Computed values

formula & symmetry & case & functional & remark & energy of formation [eV/atom] \\
\hline
orthorhombic Al4RuOs & Pmc2_1, #26 & (1,1) superlattice & LDA & doubtful: it includes the strain energy of another functional's geometry & -0.51 \\
orthorhombic Au2Ag2Pd & Pmmn, #59 & (2,2) superlattice & GGA-PBEsol & - & -0.07 \\
La2AgPb & Fm-3m & - & OFR2 & doubtful: it includes the strain energy of another functional's geometry & -0.49 \\
rhombohedral Zn2Nb3Ta3 & R-3, #148 & (2,2) superlattice & WC & doubtful: it includes the strain energy of another functional's geometry & 0.03 \\